First-principles data

r²SCAN on HSE06 geometries run on alpha-Al2O3 (R-3c), interstitial Pt, charge -1, spin 1/2, about C1 symmetry, nucleus: Al with 5 O at 1.79 to 2.07 Å, 2.31 Å from the atom with the most spin (remark: this charge is never the stable one; the isotropic part lacks core polarization) finished: isotropic component of the aluminum-27 hyperfine interaction = 104 MHz, axial part b of the aluminum-27 hyperfine interaction (A∥ = A_iso + 2b) = 5.84 MHz
optB88-vdW//rev-vdW-DF2 run on the reaction Zr(CH3O)(MeCp)2(CH3)(g) + 2 SiH3CH3(g) → ZrSi2(s) + MeCpH(g) + cyclo[C(CH2)CHCHCHCH](g) + 3/2 C2H4(g) + HCHO(g) + 5 H2(g), MeCpH: 1-methylcyclopentadiene (remark: this method missed its lab check, putting depositions too far uphill) finished: reaction energy (electronic) = 6.42 eV, reaction free energy at 200 °C with each gas at 1 bar = 1.79 eV, reaction free energy at 300 °C with each gas at 1 bar = 0.97 eV, reaction free energy at 400 °C with each gas at 1 bar = 0.15 eV
ωB97M-V//ωB97X-D3(BJ) run on gaseous Mo(NH2)Cl3 (remark: the singlet is spin-contaminated, so the true gap may be twice this) finished: singlet–triplet energy difference (singlet minus triplet) = 28.5 kJ mol⁻¹
DFT (r2SCAN) run on a-In-Zn-O (cation ratio In:Zn = 1:3), Zn atom (bonded to 5 O at 2.01 to 2.30 Å), no defects, quench #6 (remark: such values missed their lab check; a learned potential made the glass) finished: C_Q(⁶⁷Zn) = -14.3 MHz, electric-field-gradient (EFG) asymmetry η = 0.84
r²SCAN+rVV10 run on hydroxylated wurtzite ZnO(0001) (5.6 bridging OH/nm²), S atom (bonded to H and C, and to Zn of the surface; donating an H bond to O) of intact adsorbed EtSH, coverage = 0.92/nm2 (remark: the slab has an unscreened polarization field; at best metastable, as a reacted form is lower; a bond of the surface opens) finished: bond distance R(S–H) = 1.36 Å, bond distance R(S–C) = 1.83 Å, r(S_ads–Zn_surf) = 2.44 Å, r(H···O) as hydrogen-bond donor = 2.21 Å, height above the topmost non-hydrogen atom of the adsorbate-free surface = 1.0 Å
rev-vdW-DF2 run on hydroxylated monoclinic HfO₂(1̄11) with terminal and bridging OH densities of 2.3 and 2.3 nm⁻² respectively, band of the bend of OH bonded to two Hf (the 3rd highest in wavenumber of 6 such; one mode per cell) at the reacting site after the step O-H* + TaCl5 → O-TaCl4* + HCl, 1.3 nm² surface cell (remark: not checked against measurements; the product may have lower forms) finished: surface-normal component of the infrared intensity per cell = 12 km/mol
DFT (r2SCAN) run on bixbyite In2O3 (Ia-3), Ga on In's site next to N on O's site, charge +1, on the In site with 6 O at 2.13 to 2.23 Å finished: Bader partial charge q on one oxygen atom lying 4.5 Å from the defect center = -1.28 e
rev-vdW-DF2//r²SCAN+rVV10 run on Si(110) surface with its remaining dangling bonds terminated by H, reaction H2O(g) → OH* + H* (dissociative adsorption) at two top atoms that face each other across a trough (bare Si and bare Si), 1.25 nm² supercell (remark: not checked against measurements) finished: adsorption energy before reaction (negative if bound) = -0.20 eV, reaction energy ΔE, separated reactants → product = -2.80 eV